Computed values

1. NaBiRu2O6 (R3): WC (remark: doubtful: it includes the strain energy of another functional's geometry) formation enthalpy -1.20 eV atom⁻¹
2. Ba2ZrTiSe6 (P-3m1, no. 164): PET-OMAD-S (machine-learned potential) (remark: without LO-TO splitting) highest-frequency Γ mode without LO–TO splitting 318 cm^-1